First-principles data

Sc3PdS (Cmcm, No. 63) by r²SCAN → imaginary part of the interband dielectric function at 3 eV 8.3, imaginary part of the interband dielectric function at 5 eV 7.5
PtAu2Zn7 (P3m1, No. 156) by r²SCAN → imaginary part of the interband dielectric function at 3 eV 7.3, imaginary part of the interband dielectric function at 5 eV 4.3
Ca2Cu3ZnAl4 (P-4m2, No. 115) by r²SCAN → imaginary part of the interband dielectric function at 0.5 eV 76, imaginary part of the interband dielectric function at 0.75 eV 39, imaginary part of the interband dielectric function at 1 eV 20, imaginary part of the interband dielectric function at 1.25 eV 18, imaginary part of the interband dielectric function at 1.5 eV 16, imaginary part of the interband dielectric function at 2 eV 10
BaLaMg6 (Amm2, No. 38) by r²SCAN → imaginary part of the interband dielectric function at 3 eV 7.7, imaginary part of the interband dielectric function at 5 eV 3.0
CoGaGe (Pnma, No. 62) by r²SCAN → imaginary part of the interband dielectric function at 3 eV 13, imaginary part of the interband dielectric function at 5 eV 16
Lu2In (P63/mmc, No. 194) by r²SCAN → imaginary part of the interband dielectric function at 3 eV 9.7, imaginary part of the interband dielectric function at 5 eV 7.4
Ti2V3Mo4 (P-3m1) by r²SCAN → imaginary part of the interband dielectric function at 0.5 eV 121, imaginary part of the interband dielectric function at 0.75 eV 73, imaginary part of the interband dielectric function at 1 eV 48, imaginary part of the interband dielectric function at 1.25 eV 32, imaginary part of the interband dielectric function at 1.5 eV 29, imaginary part of the interband dielectric function at 2 eV 29
Ni2HfSi (P63/mmc, No. 194) by r²SCAN → imaginary part of the interband dielectric function at 0.5 eV 3.0, imaginary part of the interband dielectric function at 0.75 eV 12, imaginary part of the interband dielectric function at 1 eV 33, imaginary part of the interband dielectric function at 1.25 eV 31, imaginary part of the interband dielectric function at 1.5 eV 20, imaginary part of the interband dielectric function at 2 eV 12
Cu2ScTe3 (P21/m, No. 11) by r²SCAN+rVV10 → imaginary part of the interband dielectric function at 0.5 eV 21, imaginary part of the interband dielectric function at 0.75 eV 11, imaginary part of the interband dielectric function at 1 eV 4.9, imaginary part of the interband dielectric function at 1.25 eV 3.3, imaginary part of the interband dielectric function at 1.5 eV 2.7, imaginary part of the interband dielectric function at 2 eV 3.3
RbMo6Se7 (R-3, No. 148) by r²SCAN → imaginary part of the interband dielectric function at 0.5 eV 11, imaginary part of the interband dielectric function at 0.75 eV 11, imaginary part of the interband dielectric function at 1 eV 6.9, imaginary part of the interband dielectric function at 1.25 eV 4.1, imaginary part of the interband dielectric function at 1.5 eV 3.7, imaginary part of the interband dielectric function at 2 eV 8.8
Ba2AgSb2 (C2/m, No. 12) by r²SCAN+rVV10 → imaginary part of the interband dielectric function at 3 eV 9.5, imaginary part of the interband dielectric function at 5 eV 6.7
Ca3Ni6Sn5 (Immm, No. 71) by r²SCAN → imaginary part of the interband dielectric function at 0.5 eV 75, imaginary part of the interband dielectric function at 0.75 eV 44, imaginary part of the interband dielectric function at 1 eV 28, imaginary part of the interband dielectric function at 1.25 eV 23, imaginary part of the interband dielectric function at 1.5 eV 17, imaginary part of the interband dielectric function at 2 eV 13
Hf2TiNiRh2Al3 (Amm2, No. 38) by r²SCAN → imaginary part of the interband dielectric function at 0.5 eV 28, imaginary part of the interband dielectric function at 0.75 eV 29, imaginary part of the interband dielectric function at 1 eV 45, imaginary part of the interband dielectric function at 1.25 eV 41, imaginary part of the interband dielectric function at 1.5 eV 32, imaginary part of the interband dielectric function at 2 eV 24
Sr3PdGa3Ge2 (P-62m, No. 189) by r²SCAN → imaginary part of the interband dielectric function at 3 eV 12, imaginary part of the interband dielectric function at 5 eV 5.8
HfCu6Al (Pmm2, No. 25) by r²SCAN → imaginary part of the interband dielectric function at 3 eV 16, imaginary part of the interband dielectric function at 5 eV 8.3
Ir3Ga7 (Im-3m, No. 229) by r²SCAN → imaginary part of the interband dielectric function at 0.5 eV 111, imaginary part of the interband dielectric function at 0.75 eV 50, imaginary part of the interband dielectric function at 1 eV 34, imaginary part of the interband dielectric function at 1.25 eV 19, imaginary part of the interband dielectric function at 1.5 eV 14, imaginary part of the interband dielectric function at 2 eV 7.1
BaAg2InTe4 (I-42m, No. 121) by r²SCAN+rVV10 → imaginary part of the interband dielectric function at 0.5 eV 6.7, imaginary part of the interband dielectric function at 0.75 eV 3.0, imaginary part of the interband dielectric function at 1 eV 1.7, imaginary part of the interband dielectric function at 1.25 eV 1.5, imaginary part of the interband dielectric function at 1.5 eV 1.8, imaginary part of the interband dielectric function at 2 eV 4.9
Sr2Rh2Zn3 (C2/m, No. 12) by r²SCAN → imaginary part of the interband dielectric function at 3 eV 7.4, imaginary part of the interband dielectric function at 5 eV 3.5
MnPtCuGa (F-43m, No. 216) by r²SCAN → imaginary part of the interband dielectric function at 3 eV 10, imaginary part of the interband dielectric function at 5 eV 7.2
Zr6Al2P (P-62m, No. 189) by r²SCAN → imaginary part of the interband dielectric function at 0.5 eV 43, imaginary part of the interband dielectric function at 0.75 eV 29, imaginary part of the interband dielectric function at 1 eV 37, imaginary part of the interband dielectric function at 1.25 eV 31, imaginary part of the interband dielectric function at 1.5 eV 32, imaginary part of the interband dielectric function at 2 eV 18
ScZrAg (C2/m, No. 12) by r²SCAN → imaginary part of the interband dielectric function at 0.5 eV 59, imaginary part of the interband dielectric function at 0.75 eV 50, imaginary part of the interband dielectric function at 1 eV 43, imaginary part of the interband dielectric function at 1.25 eV 36, imaginary part of the interband dielectric function at 1.5 eV 33, imaginary part of the interband dielectric function at 2 eV 22
YNi2Ge3 (I4/mmm, No. 139) by r²SCAN → imaginary part of the interband dielectric function at 0.5 eV 69, imaginary part of the interband dielectric function at 0.75 eV 41, imaginary part of the interband dielectric function at 1 eV 29, imaginary part of the interband dielectric function at 1.25 eV 22, imaginary part of the interband dielectric function at 1.5 eV 20, imaginary part of the interband dielectric function at 2 eV 14
TiMoGe (Pmmn, No. 59) by r²SCAN → imaginary part of the interband dielectric function at 0.5 eV 64, imaginary part of the interband dielectric function at 0.75 eV 48, imaginary part of the interband dielectric function at 1 eV 38, imaginary part of the interband dielectric function at 1.25 eV 32, imaginary part of the interband dielectric function at 1.5 eV 31, imaginary part of the interband dielectric function at 2 eV 23
Sc2NiGe3 (Cm, No. 8) by r²SCAN → imaginary part of the interband dielectric function at 3 eV 16, imaginary part of the interband dielectric function at 5 eV 11